DFT results

According to DFT-PBEsol, Ga$_{3}$PAsBi (space group Imm2, no. 44) has a cell volume per atom of 24.4 Å3/atom.